Calculated properties

When orthorhombic Y2ScGaN4 (space group Pmmm) is calculated with PET-MAD-S 1.6 (machine-learned potential), the bulk modulus is 169 GPa.
When LaSc2LuO6 (space group P3m1) is calculated with MACE-MPA-0 (machine-learned potential) (remark: without LO-TO splitting), the top optical phonon is 649 cm⁻¹.
We ran GAM on orthorhombic InHBr (space group Immm) and found that its energy of formation is -0.5 eV per atom.
We ran r²SCAN on trigonal GeSi2 (space group P-3m1) (+1% (0001) biaxial strain, out-of-plane dimension fixed) and found that its energy relative to the unstrained cell is 2.821 meV/atom and its mean in-plane stress, positive in tension is 2.216 GPa.
We ran r²SCAN on orthorhombic InAl4Sb5 (space group Imm2) and found that its energy of formation is -0.3 eV per atom.
We ran B1WC on CoSiO3 (space group Pmma) and found that its largest spin moment on one atom is 2.687 μB.
We ran GGA-PBEsol on triclinic Na2BeGeSeS3 (space group P1) and found that its mean electronic relative permittivity is 5.245 and its long-wavelength refractive index (mean over directions) is 2.290.
When Pd4S3O (space group I-42m) is calculated with r²SCAN, the energy of formation is -0.5 eV per atom.
When rhombohedral SrLa2ZrO6 (space group R-3) is calculated with GGA-PBEsol, the static permittivity is 25.
We ran r²SCAN on trigonal BeZn3S3Te (space group P3m1) and found that its energy of formation is -0.8 eV per atom.
When tetragonal Zr4TiZn (space group P4/mmm) is calculated with r2SCAN+SOC, the density of states within about 0.2 eV of the Fermi level is 1.225 states/eV per atom.
We ran MACE-MPA-0+D3(BJ) (machine-learned potential) on monoclinic Cu2GeO3 (space group Cc) and found that its energy of formation is -1.0 eV per atom.
When trigonal BTeF (space group P3m1) is calculated with r2SCAN+rVV10 (remark: doubtful: it includes the strain energy of another functional's geometry), the energy of formation is -1.1 eV per atom.
We ran rVV10 on monoclinic La4AsPI4 (space group C2/m) (lattice parameters set to La4AsPBr4 values) and found that its lowest optical phonon at the zone centre (negative if imaginary) is 54.50 cm⁻¹.
We ran r²SCAN on trigonal BaMgNa2V2O8 (space group P-3) and found that its lowest optical phonon at the zone centre (negative if imaginary) is 66.85 cm⁻¹.
We ran GGA-PBEsol on monoclinic Sb2O2S (space group C2/c) and found that its lowest optical phonon at the zone centre (negative if imaginary) is -44.12 cm⁻¹.
We ran LDA on SnGeTi2O6 (space group Pm) (remark: doubtful) and found that its mean electron mass is 2.37 electron masses.
When cubic Rh2ZnAl (space group Fm-3m) is calculated with r²SCAN, the volume is 13 Å³ per atom.
When Ba2LuAuO6 (space group Fm-3m) is calculated with PET-MAD-S 1.6+D3(BJ) (machine-learned potential), the lowest optical phonon at the zone centre (negative if imaginary) is 14.71 cm⁻¹.
We ran GW (G0W0 from HSE06) on tetragonal CdZnTe2 (space group P-4m2) and found that its calculated band gap is 2.0 eV.
When tetragonal EuAl2GaSi (space group I4mm) is calculated with HSE, the elastic constant C13 is 58.82 GPa, the elastic constant C33 is 91.62 GPa, the elastic constant C44 is 28.77 GPa, the largest spin moment on one atom is 6.981 μB, the Poisson's ratio (Hill average) is 0.380 and the longitudinal speed of sound in a polycrystal is 4.102 km/s.
We ran HSE on rhombohedral C2Si3 (space group R3m) and found that its volume is 12 Å³ per atom.
We ran HSE on orthorhombic W5Ag (space group Cmmm) and found that its density of states within about 0.2 eV of the Fermi level is 0.553 states/eV per atom.
When hexagonal HgO (under uniaxial strain of +2.4% in the [0001] direction) is calculated with rVV10 (remark: without LO-TO splitting), the top optical phonon is 534 cm⁻¹.